First-principles data

## LaRuGe (P4/nmm), r2SCAN structure
r2SCAN + Boltzmann transport with a constant mean free path results
remark: this method missed its lab check
1/(e·abs(mean RH)) at 295 K: 3.66 ×10²² cm⁻³
Hall mobility μH at 295 K per nanometer of mean free path: 1.06 cm²/Vs

## sodium palladium silicide (NaPd3Si2) (Imm2), structure optimized with r2SCAN, axes chosen so that b > a > c
LAK + Boltzmann transport with a constant mean free path results
remark: the same calculation in r2SCAN missed its lab check
1/(e·abs(mean RH)) at 295 K: 1.09 ×10²² cm⁻³
Hall mobility μH at 295 K per nanometer of mean free path: 1.83 cm²/Vs

## calcium ruthenium germanide (CaRu2Ge2) (I4/mmm), crystal structure from r2SCAN
PBEsol + Boltzmann transport with a constant mean free path results
remark: the same calculation in r2SCAN missed its lab check; so anisotropic that a polycrystal's value can lie far from the mean
1/(e·abs(mean RH)) at 295 K: 1.02 ×10²² cm⁻³
Hall mobility μH at 295 K per nanometer of mean free path: 2.78 cm²/Vs

## tantalum telluride (Ta2Te3) (C2/m), crystal structure from r²SCAN, cell edges b, c, a in order of increasing length
PBEsol + Boltzmann transport with a constant mean free path results
remark: the same calculation in r2SCAN missed its lab check; without dispersion, so weakly bound layers or chains may lie too far apart; so anisotropic that a polycrystal's value can lie far from the mean
1/(e·abs(mean RH)) at 295 K: 0.535 ×10²² cm⁻³
Hall mobility μH at 295 K per nanometer of mean free path: 2.11 cm²/Vs